DFT results

r2SCANh run on trigonal La₃Al₃Ga₂SnO₁₄ [P321] (remark: doubtful: it includes the strain energy of another functional's geometry) finished: E_mix (ref. La₃Ga₅SnO₁₄ and La₃Al₅SnO₁₄, both P321) = 7.613 meV atom⁻¹